First-principles data

| crystal | system | functional | result |
|---|---|---|---|
| hydrogen-terminated Si(001)-2×1 surface | reaction SnCl2(g) + H* → SnHCl2* (insertion in a surface bond) at a surface Ge atom next to Si, in-plane supercell area of 2.36 nm² | r2SCAN+rVV10 | post-reaction bond distance R(Sn-Ge) of the newly formed bond 2.60 Å; post-reaction bond distance R(Sn-H) of the newly formed bond 1.72 Å |
| otherwise H-covered Ge(001)-2×1 | reaction SnH4(g) → SnH3* + H* (dissociative adsorption) at the two atoms of one dimer (bare Ge and bare Ge), 2.56 nm² cell | r2SCAN+rVV10 | Sn-Ge internuclear distance across the new bond in the optimized product structure 2.61 Å; H-Ge internuclear distance across the new bond in the optimized product structure 1.54 Å |